Simulation summary

AgNiF3 (space group Cmcm, orthorhombic) by r2SCAN+U → electron effective mass for density of states calculations 0.48 m_0, N_c at 300 K 8.5e+18 cm^-3, ΔE to next CB (same spin) 1.81 eV, effective mass of a hole (m*_h) 4.1 m_0, valence-band density-of-states effective mass 8.7 m_0, effective valence band density of states (300 K) 6.4e+20 cm^-3
TlCaBiCl6 (space group P-31c, trigonal) by r2SCAN+rVV10 → electron effective mass for density of states calculations 4.6 m_0, N_c at 300 K 2.5e+20 cm^-3, energy distance from the lowest conduction band to the next 0.00 eV, effective mass of a hole (m*_h) 1.2 m_0, valence-band density-of-states effective mass 1.1 m_0, effective valence band density of states (300 K) 2.9e+19 cm^-3
Mg2TiSiN4 (space group Pmn21) by r2SCAN → electron effective mass for density of states calculations 1.6 m_0, N_c at 300 K 5.1e+19 cm^-3, energy distance from the lowest conduction band to the next 0.15 eV, effective mass of a hole (m*_h) 1.7 m_0, valence-band density-of-states effective mass 3.1 m_0, effective valence band density of states (300 K) 1.4e+20 cm^-3
ErTmAg2S4 (space group P2/m) by r2SCAN+rVV10 → electron effective mass for density of states calculations 3.1 m_0, N_c at 300 K 1.3e+20 cm^-3, energy distance from the lowest conduction band to the next 0.00 eV, effective mass of a hole (m*_h) 0.65 m_0, valence-band density-of-states effective mass 4.0 m_0, effective valence band density of states (300 K) 2e+20 cm^-3
RbK2In3F12 (space group R-3m) by r2SCAN → electron effective mass for density of states calculations 0.64 m_0, N_c at 300 K 1.3e+19 cm^-3, energy distance from the lowest conduction band to the next 2.90 eV, effective mass of a hole (m*_h) 20 m_0, valence-band density-of-states effective mass 22 m_0, effective valence band density of states (300 K) 2.7e+21 cm^-3
TlNiRhCl6 (space group P312, trigonal) by r2SCAN+U+rVV10 → electron effective mass for density of states calculations 3.5 m_0, N_c at 300 K 1.6e+20 cm^-3, ΔE to next CB (same spin) 0.00 eV, effective mass of a hole (m*_h) 4.1 m_0, valence-band density-of-states effective mass 9.1 m_0, effective valence band density of states (300 K) 6.9e+20 cm^-3
Ba2ScF8 (space group C2/m) by r2SCAN → electron effective mass for density of states calculations 6.7 m_0, N_c at 300 K 4.4e+20 cm^-3, effective mass of a hole (m*_h) 15 m_0, valence-band density-of-states effective mass 21 m_0, effective valence band density of states (300 K) 2.4e+21 cm^-3, E(VB) − E(VB−1) in the spin channel of the valence-band maximum 0.00 eV
Na3Tm2SbTe6 (space group C2/m) by r2SCAN+rVV10 → electron effective mass for density of states calculations 2.6 m_0, N_c at 300 K 1e+20 cm^-3, energy distance from the lowest conduction band to the next 0.01 eV, effective mass of a hole (m*_h) 0.90 m_0, valence-band density-of-states effective mass 3.1 m_0, effective valence band density of states (300 K) 1.3e+20 cm^-3
Rb3Na2CeF9 (space group P-3m1) by r2SCAN → electron effective mass for density of states calculations 42 m_0, N_c at 300 K 6.9e+21 cm^-3, energy distance from the lowest conduction band to the next 0.26 eV, effective mass of a hole (m*_h) 8.3 m_0, valence-band density-of-states effective mass 18 m_0, effective valence band density of states (300 K) 2e+21 cm^-3
W2(PO4)3 (space group P21/c, monoclinic) by r2SCAN+U → electron effective mass for density of states calculations 13 m_0, N_c at 300 K 1.1e+21 cm^-3, ΔE to next CB (same spin) 0.00 eV, effective mass of a hole (m*_h) 13 m_0, valence-band density-of-states effective mass 9.0 m_0, effective valence band density of states (300 K) 6.8e+20 cm^-3
C19H13N (space group P-1, triclinic) by r2SCAN+rVV10 → electron effective mass for density of states calculations 2.8 m_0, N_c at 300 K 1.2e+20 cm^-3, energy distance from the lowest conduction band to the next 0.09 eV, effective mass of a hole (m*_h) 2.7 m_0, valence-band density-of-states effective mass 3.7 m_0, effective valence band density of states (300 K) 1.8e+20 cm^-3
copper trifluoride (CuF3) (space group Im-3, cubic) by r2SCAN → electron effective mass for density of states calculations 13 m_0, N_c at 300 K 1.1e+21 cm^-3, ΔE to next CB (same spin) 0.00 eV, effective mass of a hole (m*_h) 13 m_0, valence-band density-of-states effective mass 23 m_0, effective valence band density of states (300 K) 2.7e+21 cm^-3
La2PdN2 (space group I4/mmm, tetragonal) by r2SCAN → electron effective mass for density of states calculations 0.79 m_0, N_c at 300 K 1.8e+19 cm^-3, energy distance from the lowest conduction band to the next 0.65 eV, effective mass of a hole (m*_h) 0.43 m_0, valence-band density-of-states effective mass 1.3 m_0, effective valence band density of states (300 K) 3.7e+19 cm^-3
La4FeSb2S10 (space group Pbcm, orthorhombic) by r2SCAN → electron effective mass for density of states calculations 3.2 m_0, N_c at 300 K 1.4e+20 cm^-3, ΔE to next CB (same spin) 0.02 eV, effective mass of a hole (m*_h) 2.7 m_0, valence-band density-of-states effective mass 3.3 m_0, effective valence band density of states (300 K) 1.5e+20 cm^-3
Ca5FeSi6O18 (space group P-1, triclinic) by r2SCAN+U → electron effective mass for density of states calculations 1.0 m_0, N_c at 300 K 2.6e+19 cm^-3, ΔE to next CB (same spin) 0.13 eV, energy separation to the opposite-spin conduction band minimum 0.01 eV, valence-band density-of-states effective mass 19 m_0, effective valence band density of states (300 K) 2.1e+21 cm^-3
C5H4CuO4 (space group P41212, tetragonal) by r2SCAN+rVV10 → electron effective mass for density of states calculations 11 m_0, N_c at 300 K 9.2e+20 cm^-3, ΔE to next CB (same spin) 0.03 eV, effective mass of a hole (m*_h) 14 m_0, valence-band density-of-states effective mass 9.7 m_0, effective valence band density of states (300 K) 7.6e+20 cm^-3